DFT results

Within PBEsol, BrPbTeTl in No. 160 (on the lattice of TlPbTeCl) (remark: doubtful) is found to have an average ε∞ of 11.22 and a mean long-wavelength refractive index of 3.350.

Within r2SCAN, Cd2GeO4 in No. 12 (remark: doubtful) is found to have an average ε∞ of 5.008.

Within AM05, Na2Ag2Cl3Br in P4/mmm is found to have an average ε∞ of 3.974 and a mean long-wavelength refractive index of 1.994.

AgAuLi2S2 in No. 12 was studied in r2SCAN, where its average ε∞ equals 5.562 and its mean long-wavelength refractive index equals 2.358.

Mg3GeC2N6 in C2/m was studied in PBEsol (remark: doubtful: it relaxed to a cell whose proportions differ from the given one's by over 8%), where its average ε∞ equals 4.193 and its mean long-wavelength refractive index equals 2.048.

Within PBEsol, cubic O3RbTa is found to have an average ε∞ of 5.828, a mean long-wavelength refractive index of 2.414 and a birefringence n∥ − n⊥ relative to the optic axis of 0.000.

Within r2SCAN, Cd2MgSTe2 in No. 156 (remark: doubtful) is found to have an average ε∞ of 6.153 and a mean long-wavelength refractive index of 2.481.

Within PBEsol, Ga2SeTe2 in No. 44 (+3% biaxial strain in the (001) plane, other dimensions held) (remark: doubtful) is found to have an average ε∞ of 9.850 and a mean long-wavelength refractive index of 3.139.

Within r2SCAN+D4, CaAl2Te4 in P4/nbm (-1% biaxial strain in the (001) plane) is found to have an average ε∞ of 7.079 and a mean long-wavelength refractive index of 2.660.

Cd2In6O12Sr2Te in No. 42 was studied in r2SCAN+D3(BJ)-ATM (remark: doubtful), where its average ε∞ equals 3.695 and its mean long-wavelength refractive index equals 1.922.

ZnY4Se7 in Cm was studied in r2SCAN, where its average ε∞ equals 7.866 and its mean long-wavelength refractive index equals 2.805.

BiIn4O12Sb3 in No. 6 was studied in PBEsol, where its average ε∞ equals 6.312 and its mean long-wavelength refractive index equals 2.512.

Within r2SCAN+D3(BJ), CsGeHgRbSe4 in No. 82 is found to have an average ε∞ of 5.677 and a mean long-wavelength refractive index of 2.383.

Within AM05, AlBa2O6Ta in No. 225 is found to have an average ε∞ of 4.688, a mean long-wavelength refractive index of 2.165 and a birefringence n∥ − n⊥ relative to the optic axis of 0.000.

Within SOGGA, K2NbO6Ta in No. 44 is found to have an average ε∞ of 5.507 and a mean long-wavelength refractive index of 2.347. As measured, KTa0.5Nb0.5O3 (alloy) has a refractive index of 2.275 (film, at 488 nm).

Be2HgSe4Zn in No. 8 (+5.4% shear strain between [100] and [010]) was studied in PBEsol (remark: doubtful), where its average ε∞ equals 7.897 and its mean long-wavelength refractive index equals 2.810.